At the LDA level, trigonal GePt₂S₄Se₂ in P3m1, no. 156 shows a N(E) within ~0.2 eV of EF of 0.172 states/eV per atom.
According to HSE06, cubic Te in Pm3̄m, no. 221 has a N(E) within ~0.2 eV of EF of 0.464 states/eV per atom and a mean Fermi speed of 18.71 10⁵ m/s.
According to HSE03+SOC, tetragonal HfAgSi₂ in P4/nmm, no. 129 has a N(E) within ~0.2 eV of EF of 0.392 states/eV per atom.
At the HISS level, monoclinic La₅Ga₄ in C2/m, no. 12 (on the lattice of La5Si4) shows a N(E) within ~0.2 eV of EF of 0.600 states/eV per atom.
According to r2SCAN, cubic ScMn₂ in Fd3̄m, no. 227 (remark: doubtful: the run may have ended in a false, metastable or unconverged electronic or spin state) has a N(E) within ~0.2 eV of EF of 1.374 states/eV per atom, a spin polarization ratio near the Fermi energy of -17.94 % and a largest local magnetic moment (spin contribution) of 1.264 μB.
According to BEEF-vdW, monoclinic Ni₃Cu₇ in C2/m, no. 12 (+3% biaxial strain in the (010) plane) has a N(E) within ~0.2 eV of EF of 0.595 states/eV per atom.
At the MS-PBEl level, trigonal ZrTaSTe₃ in P3m1, no. 156 shows a N(E) within ~0.2 eV of EF of 0.630 states/eV per atom.
According to r2SCAN, L21 MnCo₂Al (+0.8% biaxial strain in the (110) plane) has a N(E) within ~0.2 eV of EF of 0.544 states/eV per atom, a mean Fermi speed of 1.789 10⁵ m/s, a spin polarization ratio near the Fermi energy of 38.61 % and a largest local magnetic moment (spin contribution) of 2.794 μB.
At the r2SCAN level, ZrAl3-type Pd3In in I4/mmm (-1.5% biaxial strain in the (110) plane, other dimensions held) shows a N(E) within ~0.2 eV of EF of 0.351 states/eV per atom, a strain energy per atom of 8.628 meV/atom and a mean biaxial stress (tension positive) of -5.934 GPa.
According to HSE12s, Ta6InBi in Pm-3 has a N(E) within ~0.2 eV of EF of 0.731 states/eV per atom.
According to PBEsol+D3(BJ), monoclinic Au₄Ag₂Cd₃ in C2/m, no. 12 has a N(E) within ~0.2 eV of EF of 0.320 states/eV per atom.
According to r²SCAN+SOC, tetragonal AgInAl₅ in P4/mmm, no. 123 has a N(E) within ~0.2 eV of EF of 0.346 states/eV per atom.